DFT results

GGA-PBEsol run on MgZnSi in P4₂/mmc, No. 131, superlattice with a 1 + 1 repeat finished: V/N = 18.7 Å³/atom
SCAN run on Ta2Zr2In2AlGa in P4mm, 1 + 1 superlattice finished: V/N = 18.8 Å³/atom